Computed values

[r²SCAN+D4] cadmium diarsenide (CdAs₂) in I4₁22: net magnetic moment μ = 0.00 μB/atom
[DD-r²SCANH with spin-orbit coupling] AgNbO3 in Pmc21: bandgap difference (lowest direct − fundamental, DD-r2SCANH) = 0.23 eV
[r²SCAN] Zr₂S₃ in C2/m: mass per unit volume = 4.51 g cm⁻³, atomisation energy per atom = 5.92 eV per atom, density of states at the Fermi level = 0.469 per eV per atom; vs experimental value: Zr2S3 (phase not stated): density = 4.29 g/cm³
[rev-vdW-DF2] Bi₂InPSe₃ in P3m1: volume = 28.5 A^3/atom